First-principles data

HISS predicts that SrSiAs$_2$ in I-42d, no. 122 has a bulk modulus of 52 GPa.
HISS predicts that ScTaAl4 in F-43m has a density of electronic states g(E) within roughly 0.2 eV on either side of the Fermi level of 0.146 states/eV per atom.
TASK gives ScYN$_2$ in Pmm2, no. 25 a reciprocal of the direction-averaged inverse hole effective mass of 0.383 mₑ.
BLYP+U gives HfTiN$_2$O in I4mm, no. 107 (under biaxial strain of +0.8% in the (110) plane) (remark: without LO-TO splitting) a highest-frequency Γ mode without LO–TO splitting of 740 cm^-1.
LDA gives TaB$_2$ in Pmmn, no. 59 a density of electronic states g(E) within roughly 0.2 eV on either side of the Fermi level of 0.501 states/eV per atom.
HSE06 predicts that ZrRuCoAl in F-43m, no. 216 has a volume per atom of 14 Å3/atom.
OFR2 predicts that CrB-type NbB in Cmcm (+1.6% biaxial strain in the (001) plane, other dimensions held) has a density of electronic states g(E) within roughly 0.2 eV on either side of the Fermi level of 0.246 states/eV per atom, a mean magnitude of the group velocity on the Fermi surface of 5.782 10⁵ m/s, an E(ε) − E(0) of 11.12 meV/atom and a direction-averaged in-plane stress σ$_{ip}$ (positive for tension) of 9.746 GPa.
N12 predicts that CsLiCdO$_2$ in C2/m, no. 12 (remark: doubtful) has a reciprocal of the direction-averaged inverse hole effective mass of 2.768 mₑ.
HSE06 predicts that LaAg$_2$Al$_2$ in I4/mmm, no. 139 (at 6 GPa) (remark: without LO-TO splitting) has a highest-frequency Γ mode without LO–TO splitting of 381 cm^-1.
HSE12 gives La$_2$NiP$_2$ in I4/mmm, no. 139 (remark: without LO-TO splitting) a highest-frequency Γ mode without LO–TO splitting of 390 cm^-1.
PBEsol predicts that HfGeSe$_4$ in I4$_1$/a, no. 88 has a density of electronic states g(E) within roughly 0.4 eV on either side of the Fermi level of 0.281 states/eV per atom, an arithmetic mean of the Voigt and Reuss shear moduli of 26.88 GPa, a VRH-averaged elastic modulus E of 72.53 GPa, an elastic stiffness constant C$_{11}$ of 126.6 GPa, an elastic stiffness constant C$_{12}$ of 66.49 GPa and an elastic stiffness constant C$_{13}$ of 50.78 GPa.
PET-OMat-S (machine-learned potential) predicts that SrCa3S4 in P4/mmm (remark: without LO-TO splitting) has a highest-frequency Γ mode without LO–TO splitting of 279 cm^-1.
PET-OMat-S (machine-learned potential) gives MoAlN2 in I41/amd a volume per atom of 9 Å3/atom.
r2SCAN0 predicts that Ag$_2$ZnSnSe$_3$S in Cm, no. 8 has a volume per atom of 25 Å3/atom.
r2SCAN gives B$_5$N$_2$P$_2$As in I-4m2, no. 119 (at 2.5 GPa) a change in cell volume of -1.181 %.
PBEsol+DMFT gives CaRh$_3$GaGe in P-6m2, no. 187 a maximum PM-phase persistent d-shell moment of 0.056 μ_B, a maximum short-time (τ = 0) d-shell moment of 1.136 μ_B and a quasiparticle mass enhancement factor m*/m$_b$ of 1.092.